Calculated properties

compound & space group & case & functional & remark & E$_{f}$ [eV/atom] \\
\hline
Sc$_{2}$Bi$_{3}$SbTe$_{9}$ & #8 & - & MACE-MPA-0+D3(BJ) (machine-learned potential) & - & -0.54 \\
Ga$_{6}$P$_{5}$As & #5 & - & DFT-r2SCAN & - & -0.51 \\
ScTeSe$_{4}$ & #12 & - & mBEEF & doubtful: it includes the strain energy of another functional's geometry & -0.64 \\
Rb5AgAs2 & R-3m & - & DFT (LDA) & doubtful: it includes the strain energy of another functional's geometry & -0.33 \\
RuS & #129 & ultrathin sheet, 1 layer & r2SCAN+rVV10+SOC & - & -0.36 \\
Cd$_{6}$S$_{5}$Se & #8 & - & DFT-PBEsol & - & -0.61 \\
CrPt$_{5}$ & #189 & - & DFT-r2SCAN & - & -0.14 \\
LiLuSeS & #1 & - & optB86b-vdW & doubtful: it includes the strain energy of another functional's geometry & -1.85 \\
RaPtBr$_{5}$Cl & #8 & - & mBEEF & - & -1.25 \\
ordered InCl$_{0.6}$I$_{0.4}$ & #12 & - & DFT-HSE06 & - & -0.71 \\
ZrSe$_{5}$ & #63 & - & r2SCAN+D3(BJ)-ATM+SOC & - & -0.80 \\
Hf$_{3}$SnSe$_{6}$Te$_{2}$ & #8 & - & BEEF-vdW & doubtful: it includes the strain energy of another functional's geometry & -0.93 \\